First-principles data

Crystal  Theory  Length of the breaking C-I bond in the transition state [angstrom]  Rigid-slab imaginary frequency at the first-order saddle point, given as a positive number [cm^-1]  q_ads(TS), net Bader charge [e]  ZPE correction to the forward barrier [eV]
the reaction CH3CHI* → CH3CH* + I* on Cu(111)  rev-vdW-DF2  2.49  152  -0.27  -0.03